1. amorphous InGaZnO4 of low density (5.53 g/cm³), H atom (of a hydroxyl; nearest O at 0.973 and 2.01 Å; its O has Zn at 1.93 Å (which has 4 O), Zn at 1.98 Å (5 O)) at interstitial H (charge -1; as a hydroxyl; nearest metals Zn at 2.4 Å, Zn at 2.6 Å, In at 2.8 Å, Zn at 3.2 Å and In at 3.3 Å): HSE06 on r2SCAN geometries (remark: such values missed their lab check, which had only other elements; a learned potential made the glass; metals trap two of the electrons, and in HSE06 such forms are almost never as stable as charge +1) electric quadrupole coupling constant C_Q of the ²H nucleus 0.273 MHz, asymmetry η$_{Q}$ of the quadrupole coupling tensor 0.04